Calculated properties

Q: What does AM05 give for LaMnGe [Pmmn, no. 59] (FM configuration)?
A: The magnetic moment per atom is 0.61 μ_B/atom.

Q: What does Stillinger-Weber (force field) give for Hg4Cd3Se2Te5 [R3m]?
A: The lowest ω_opt(Γ) (< 0 if imaginary) is 18.80 1/cm.